DFT results

AgAu₄Ca₂In₆Y₄Zn in Imm2
functional: r²SCAN
mean distance from Zn to its 9 nearest neighbours: 2.932 Å